Computed values

monoclinic MoSSe (Pm), sheet, 1 ML | PET-MAD-S 1.6+D3(BJ) (machine-learned potential) | cleavage energy 0.48 J/m²
SnPb3TeSSe2, sheet | PBE (remark: doubtful) | ionization energy 4.26 eV
trigonal Ga3PAsSb (P3m1) | PBEsol | bulk modulus 66 GPa
MgZnO2 (R-3m), Li substituting for Zn, 1 in 8 | PBEsol (remark: doubtful: the moment doesn't fit the electron count, so bands are partly filled on this k-mesh) | computed widest gap near the Fermi level 2.523 eV | computed gap between filled and empty levels 0.000 eV; vs measured: Mg0.5Zn0.5O (alloy): band gap 4.5 eV (film)
tetragonal ZrTiNbN3 (I4mm), neutral point defect V_N (next to 1 Nb, 4 Ti and 1 Zr), (001) biaxial strain ε = -1%, 30-atom cell, relative to the pure elements | PBE | formation energy 2.31 eV
monoclinic Ge2Sb2Te5 (GST) (Cm), (010) surface plane, 6.0 Å slab | r²SCAN | computed smallest direct gap 0.790 eV; vs measured: bulk Ge2Sb2Te5 (hexagonal, P-3m1): optical gap 0.5 eV
(010)-oriented orthorhombic CoNiGeSi surface (Pmc2_1), 5.8 Å slab | PBE | computed band gap 0.00 eV
(11-20)-oriented rhombohedral AlBAs2 surface (R3m), 9.2 Å slab | PBE0@PBE | ionization energy 5.61 eV